Computed values

At the HSE06 on r2SCAN geometries level, an In atom (with a share of the trapped electrons; neighbours O at 2.13, 2.25, 2.29 and 2.64 Å; nearest metal In at 2.85 Å; 1.93 Å from the defect) at an O vacancy holding one H (charge -1; as H on metal; the missing O was bonded to 2 In and 1 Ga; nearest metals In at 1.9 Å, Ga at 1.9 Å, In at 2.1 Å, Zn at 3.9 Å and Zn at 3.9 Å) in low-density amorphous structure of InGaZnO4 at 5.53 grams per cubic centimetre (remark: such values missed their lab check, which had only other elements; a learned potential made the glass; metals trap two of the electrons, and in HSE06 such forms are almost never as stable as charge +1) shows a ¹¹⁵In nuclear quadrupole coupling constant (C_Q) of 350 MHz and a quadrupolar asymmetry parameter ηQ of 0.74. At the DFT (r2SCAN) level, an In atom (bonded to 5 O; 3.96 Å from the defect) at interstitial H (charge -1; as a hydroxyl; nearest metals In at 2.4 Å, Ga at 2.5 Å, In at 2.5 Å, In at 2.7 Å and Ga at 3.0 Å) in amorphous oxide of In and Ga in the atomic ratio 1:1 (remark: such values missed their lab check, which had only other elements; a learned potential made the glass; metals trap two of the electrons, and in HSE06 such forms are almost never as stable as charge +1; includes a lasting rearrangement of the glass) shows a ¹¹⁵In nuclear quadrupole coupling constant (C_Q) of -353 MHz and a quadrupolar asymmetry parameter ηQ of 0.83. At the DFT (r2SCAN) level, an In atom (bonded to 4 O and 1 H; to 5 O without the defect; 2.22 Å from the defect) at an O vacancy holding two H (charge 0; as two H on metals; the missing O was bonded to 4 In; nearest metals In at 2.1 Å, In at 2.2 Å, In at 2.7 Å, In at 3.0 Å and In at 3.5 Å) in amorphous oxide of In and Zn in the atomic ratio 2:1 (remark: such values missed their lab check, which had only other elements; a learned potential made the glass; the structure isn't a minimum in HSE06) shows a ¹¹⁵In nuclear quadrupole coupling constant (C_Q) of 186 MHz and a quadrupolar asymmetry parameter ηQ of 0.58. According to HSE06 on r2SCAN geometries, an In atom (bonded to 5 O; 2.58 Å from the defect) at interstitial H (charge +1; as a hydroxyl; nearest metals Ga at 2.4 Å, In at 2.6 Å, Zn at 2.6 Å, Ga at 2.8 Å and In at 3.1 Å) in amorphous phase of In-Ga-Zn-O with 3:2:1 cation stoichiometry (remark: such values missed their lab check, which had only other elements; a learned potential made the glass; the sign means little, as η is near 1) has a ¹¹⁵In nuclear quadrupole coupling constant (C_Q) of -155 MHz. According to DFT (r2SCAN), an In atom (bonded to 5 O; 3.81 Å from the defect) at an O vacancy holding one H (charge -1; as H on metal; the missing O was bonded to 1 Ga and 3 Zn; nearest metals Zn at 1.4 Å, Zn at 1.4 Å, Zn at 1.6 Å, Zn at 3.4 Å and Zn at 3.4 Å) in amorphous phase of In-Ga-Zn-O with 1:3:6 cation stoichiometry (remark: such values missed their lab check, which had only other elements; a learned potential made the glass; metals trap two of the electrons, and in HSE06 such forms are almost never as stable as charge +1) has a ¹¹⁵In nuclear quadrupole coupling constant (C_Q) of 217 MHz and a quadrupolar asymmetry parameter ηQ of 0.68. According to DFT (r2SCAN), an In atom (bonded to 6 O; 3.84 Å from the defect) at interstitial H (charge -1; as H on metal; nearest metals Zn at 1.6 Å, In at 2.1 Å, In at 2.9 Å, In at 3.0 Å and In at 3.1 Å) in amorphous phase of In-Ga-Zn-O with 4:2:3 cation stoichiometry (remark: such values missed their lab check, which had only other elements; a learned potential made the glass; usually not the lowest form at this charge) has a ¹¹⁵In nuclear quadrupole coupling constant (C_Q) of -177 MHz and a quadrupolar asymmetry parameter ηQ of 0.47. According to DFT (r2SCAN), an In atom (bonded to 6 O; to 5 O without the defect; 3.82 Å from the defect) at interstitial H (charge -1; as H on metal; nearest metals In at 1.9 Å, In at 2.1 Å, Ga at 2.2 Å, Zn at 3.0 Å and Zn at 3.1 Å) in amorphous phase of In-Ga-Zn-O with 5:1:3 cation stoichiometry (remark: such values missed their lab check, which had only other elements; a learned potential made the glass; usually not the lowest form at this charge) has a ¹¹⁵In nuclear quadrupole coupling constant (C_Q) of -172 MHz and a quadrupolar asymmetry parameter ηQ of 0.62. According to LAK on r2SCAN geometries, an In atom (bonded to 5 O; 3.32 Å from the defect) at interstitial H (charge -1; as H on metal; nearest metals Ga at 1.6 Å, In at 2.5 Å, Zn at 3.3 Å, Zn at 3.3 Å and In at 3.3 Å) in amorphous phase of In-Ga-Zn-O with 2:2:1 cation stoichiometry (remark: such values missed their lab check, which had only other elements; a learned potential made the glass; usually not the lowest form at this charge) has a ¹¹⁵In nuclear quadrupole coupling constant (C_Q) of 97 MHz.